| crystal | case | functional | remark | lg(k_des/s⁻¹) at T = 200 °C | lg(k_des/s⁻¹) at T = 300 °C | lg(k_des/s⁻¹) at T = 400 °C |
|---|---|---|---|---|---|---|
| Al(N,N'-dimethylacetamidinate)(C₂H₅)₂ on Al-terminated NiAl(100) | Me-amd: N,N'-dimethylacetamidinate | detailed balance with unit sticking on rev-vdW-DF2 | this method missed its lab check on binding energies; a bond is so stretched that an adsorbate may be little more than its pieces | -11.4 | -5.5 | -1.3 |